Simulation summary

Task: estimate the DFT-r2SCAN result for MgSbSe2I [C2/m].
Answer: harmonic mean of the directional hole effective masses 0.705 m0